DFT results

We ran r²SCAN+rVV10 on the reaction [C4H9O3P]H* + MoO2Cl2 → [C4H9O3P]MoO2Cl* + HCl at a full inhibitor layer of butylphosphonic acid (bound by BuPO3H2 + H* → PC4H10O3* + H2; 5.1 per nm²) on Si(100)-2×1:H, with a single H on every dimer atom (surface cell area 1.18 nm²) (remark: not checked against measurements; a chelated product may be lower) and found that its reaction energy from the separated reactants to the separated products is 1.63 eV.

We ran rev-vdW-DF2 on HBr on O-terminated TiN(111), with 1 ML O in the next-layer N sites and 1/3 of the O atoms capped by H (coverage 1.08 per nm², reacted: split into Br (unbound) and H (on O), 1 Br-H bond opened) (remark: not checked against measurements; an idealized termination; other products may be lower) and found that its energy of reactive adsorption from the gas phase, negative for exothermic adsorption is -0.64 eV.

We ran hybrid DFT (HSE06) on a complex of Hf-site Mg and H in an interstitial position in m-hafnium(IV) oxide (charge 0, spin 1/2, about C1 symmetry, nucleus: Hf with 7 O at 2.06 to 2.17 Å, 2.06 Å from the atom with the most spin) (remark: this charge is never the stable one; the isotropic part lacks core polarization) and found that its ¹⁷⁷Hf isotropic hyperfine parameter a_iso is -23.3 MHz and its axial part (A∥ − A_iso)/2 of the ¹⁷⁷Hf hyperfine tensor is 0.73 MHz.

When an O atom (of a hydroxyl; neighbours In at 2.22 Å (which has 6 O), In at 2.26 Å (6 O), In at 2.60 Å (7 O); H at 0.975 Å; 0.97 Å from the defect) at interstitial H (charge +1; as a hydroxyl; nearest metals In at 2.6 Å, In at 2.7 Å, In at 2.8 Å, Ga at 2.9 Å and In at 3.5 Å) in amorphous ternary oxide containing indium and gallium in a mole ratio of 3 to 1 is calculated with DFT (r2SCAN) (remark: not checked against measurements; a learned potential made the glass; without the cell's charged background, about 0.2 eV higher per unit of positive charge; with the core hole its sign may differ), the initial-state contribution to the O 1s binding energy shift from the average over O atoms in the defect-free film is 0.94 eV and the initial-state O 1s core-level binding energy shift relative to the same atom in the defect-free structure is 1.26 eV.

We ran r²SCAN+rVV10 on bis(acetylacetonato)dioxomolybdenum adsorbed on a full inhibitor layer of acetylacetone (enol) (bound by Hacac + NH2* → C5H7O2* + NH3; 3.4 per nm²) on NH2/NH-terminated amorphous Si3N4 (4.3 NH2/nm², 4.3 NH/nm²) (surface cell area 1.16 nm²) (remark: not checked against measurements; crowded by its periodic images; one patch of a glass that a learned potential made; the slab has a lower form) and found that its energy change on adsorption of the intact molecule (negative if bound) is -1.09 eV.

When a vacant O site near the interface of orthorhombic-phase Hf0.5Zr0.5O2(100) on amorphous SiO2 (5.7 Å into the orthorhombic Hf0.5Zr0.5O2 from interface 2, at a site bonded to 2 Hf + 1 Zr, Fermi level at the VBM of orthorhombic Hf0.5Zr0.5O2, against O2 molecules) is calculated with DFT (r2SCAN) (remark: one site in one model; a nearby site is lower; a lower state of another sort isn't counted; not checked against measurements), the ΔHf (q = +1) is 3.42 eV.

When the gas-phase ion-pair formation e⁻ + Mo(C4H6) → Mo⁻ + 1,3-C4H6⁺ + e⁻ (ligand: butadiene) is calculated with PBE0-D3(BJ)//ωB97X-D3(BJ) (remark: not checked against measurements; a ground state's spin is unsure), the 0 K thermochemical threshold energy is 9.51 eV.

We ran DFT (r2SCAN) on an In atom (bonded to 5 O; 3.91 Å from the defect) at an O vacancy holding one H (charge +1; as H on metal; the missing O was bonded to 2 In and 1 Ga; nearest metals Ga at 1.9 Å, In at 2.1 Å, In at 2.5 Å, Ga at 3.3 Å and In at 3.7 Å) in amorphous InGaZnO4 of low density (4.75 g/cm³) (remark: not checked against measurements; a learned potential made the glass; without the cell's charged background, about 0.2 eV higher per unit of positive charge; with the core hole its sign may differ) and found that its initial-state contribution to the In 1s binding energy shift from the average over In atoms in the defect-free film is 0.29 eV and its initial-state In 1s core-level binding energy shift relative to the same atom in the defect-free structure is 0.25 eV.

We ran PBE0-D3(BJ)//ωB97X-D3(BJ) on gaseous Ta(NtBu)(NEtMe)3 (name: (tert-butylimido)tris(ethylmethylamido)tantalum (TBTEMT)) (remark: not checked against measurements) and found that its vertical ionisation energy (VIE) is 7.03 eV and its adiabatic ionisation energy is 6.70 eV.

We ran ωB97M-V//ωB97X-D3(BJ) on the gas-phase electron-impact dissociative ionization e + SiOCl(OH) → SiO(OH)⁺ + Cl + 2e (remark: not checked against measurements) and found that its 0 K thermochemical threshold energy is 13.62 eV.

When an MFM capacitor at 0 V (ferroelectric: tetragonal P4mm PbTiO3 (001), both electrodes: Pt (001)) (17 cation planes thick, ending in TiO2, fcc Pt strained to fit the film, abrupt single-domain model, with Nb in place of all the outermost cations at its top interface, polarized away from the top interface, at the interface that the polarization points away from) is calculated with r²SCAN+rVV10 (remark: not checked against measurements), the film–electrode spacing, measured from the outermost cations to the first electrode plane is 2.34 angstrom, the buckling of the first electrode layer is 0.00 angstrom, the Bader charge per unit area of the electrode half nearer the interface is -0.31 e/nm², the mean Bader charge q_Bader of the film's outermost O is -1.16 e and the furthest extent of the film's oxygen beyond its last cation layer towards the electrode is 0.08 angstrom.

When the gas-phase dissociative ionization e⁻ + SnMe3(CH2tBu) → SnMe3 + CH2tBu⁺ (rearranged) + 2 e⁻ is calculated with B2GP-PLYP-D3(BJ)//ωB97X-D3(BJ) (remark: not checked against measurements), the 0 K thermochemical threshold energy is 9.33 eV.

We ran DFT (PBEsol) on the band of the bend of NH bonded to three Al (the higher in wavenumber of 2 such; one mode per cell) at the reacting site after the step N-H* + MoO2Cl2 → N-MoO2Cl* + HCl on AlN(10-10), with one NH2 on each top Al and one H on each top N (0.9 nm² cell) (remark: not checked against measurements; the product may have lower forms; rough, from few k-points) and found that its integrated IR absorption intensity per cell, summed over both in-plane polarisations is 130 km/mol.

We ran rev-vdW-DF2 on an ordered monolayer of the alcohol C12H26O (R-OH → RO* + ½ H2, R = dodecyl) on bare (110)-oriented tungsten surface (4.72 molecules per square nanometre, with 1 in the computational cell) (remark: this kind of calculation missed its lab check; such tilts were far too large) and found that its chain tilt with respect to the substrate normal is 34 deg.

We ran r²SCAN+rVV10 on a single Cu adatom on Pt(111) covered by one pseudomorphic Ag layer (remark: not checked against measurements; the slab's magnetism may be an artefact; the added element's arrangement is assumed) and found that its ΔE_hop, easy direction is 0.080 eV.

We ran PBEsol on r²SCAN+rVV10 geometries on rutile TiO2–SiO2 with (100) superlattice ordering (P2/m phase, 1/3 stacking of cation planes, no applied stress, in the undistorted rutile frame) (remark: not checked against measurements) and found that its site-averaged aa component of the O Born effective charge tensor is -2.12 e, its average Born effective charge of O along the b axis is -2.12 e and its site-averaged BEC of O along c is -2.50 e.